Compound & Space group & Method & Remark & m$_{e}$* [mₑ] \\
\hline
tetragonal Cs$_{2}$MnBr$_{4}$ & #139 & LDA & not the ground state & 1.30 \\